Calculations on a surface Hf atom (bonded to 5 O, and to O of the adsorbate; 0.8 Å below the adsorbate-free surface's top heavy atom) beside reacted O3 (split into O2 (on Hf) and O (on Hf and O)) on clean (001)-oriented monoclinic HfO₂ surface (adsorbed at a surface density of 0.95 × 10¹⁴ per cm²) with r2SCAN ΔSCF on r2SCAN+rVV10 geometries (remark: its lab check passed, but had no case like this; the surface is metastable, as it has a lower form; its calibration, in a metal, may not carry over; other products may be lower; less sure for a transition metal in a compound) yield an E_B(Hf 4f7/2) (adsorbate-free surface E_vac = 0, calibrated to one experimental line) of 22.00 eV.